DFT (r2SCAN) gives a rhenium-for-hafnium substitution in ordered Hf0.5Zr0.5O2 (Cmmm) a d_min(Re–O), q = -3 of 2.04 Å and a magnitude of the Re displacement from its lattice site for defect charge -3 of 0.24 Å. hybrid DFT (HSE06) gives a rhenium-for-lead substitution in orthorhombic lead(II) zirconate (on the 4h site with 8 O neighbours at a mean 2.73 Å) a d_min(Re–O), q = -3 of 2.12 Å and a magnitude of the Re displacement from its lattice site for defect charge -3 of 1.50 Å.